First-principles data

At the PBEsol level, In2Al2P3As in Pm shows a polycrystalline P-wave velocity of 5.489 km s⁻¹, a vt (polycrystal) of 3.010 km s⁻¹ and a Debye temperature from elastic constants of 349.1 K.
At the PBEsol level, rocksalt scandium mononitride in Fm-3m shows a polycrystalline P-wave velocity of 9.964 km s⁻¹, a vt (polycrystal) of 6.156 km s⁻¹ and a Debye temperature from elastic constants of 903.9 K. In the lab, it shows a Debye temperature of 721 K.
According to CHGNet 0.3.0 (machine-learned potential), rocksalt magnesia has a polycrystalline P-wave velocity of 8.158 km s⁻¹, a vt (polycrystal) of 4.748 km s⁻¹ and a Debye temperature from elastic constants of 736.9 K. Experiment gives it a longitudinal speed of sound of 9.67 km/s (rock salt, 300 K, Hill average of single-crystal constants, ultrasonic pulse), a transverse speed of sound of 6.041 km/s and a Debye temperature of 950 K (from elastic constants, approximate value).
According to PET-OMat-S (machine-learned potential), Li2InHg in Fm-3m (at 2 GPa) has a polycrystalline P-wave velocity of 3.098 km s⁻¹, a vt (polycrystal) of 1.745 km s⁻¹ and a Debye temperature from elastic constants of 221.6 K.
At the PBEsol level, lead(II) selenide in Fm-3m (on the lattice of PbS) shows a polycrystalline P-wave velocity of 3.748 km s⁻¹, a vt (polycrystal) of 1.974 km s⁻¹ and a Debye temperature from elastic constants of 223.0 K. In experiments on unstrained PbSe (Fm-3m), the transverse speed of sound is 1750 m/s (300 K, ultrasonic pulse-echo) and the Debye temperature is 156 K (0 K). In experiments on unstrained PbSe (NaCl type, Fm-3m), the longitudinal speed of sound is 3220 m/s.
According to MACE-MPA-0 (machine-learned potential), Sr2TiReO6 in Fm-3m has a polycrystalline P-wave velocity of 6.393 km s⁻¹, a vt (polycrystal) of 3.381 km s⁻¹ and a Debye temperature from elastic constants of 483.4 K.
According to PBEsol, ZrAg in P4/mmm has a polycrystalline P-wave velocity of 4.336 km s⁻¹, a vt (polycrystal) of 2.047 km s⁻¹ and a Debye temperature from elastic constants of 257.4 K.
At the PET-OMat-S (machine-learned potential) level, cubic hafnium monoboride shows a polycrystalline P-wave velocity of 4.828 km s⁻¹, a vt (polycrystal) of 2.830 km s⁻¹ and a Debye temperature from elastic constants of 387.1 K.